DFT results

α-cristobalite SiO2(101) surface with 2.4 OSi(CH3)3 and 2.4 OH groups per nm², C atom (bonded to 3 H and Al; one of 3 alike) of intact adsorbed AlMe3, 0.61 nm⁻² coverage / HSE06 ΔSCF on r2SCAN+rVV10 geometries (remark: its lab check passed, but had no case like this; one of several forms of this termination) / core-level C 1s binding energy (from the vacuum level of the adsorbate-free surface, calibrated to one measured line): 287.70 eV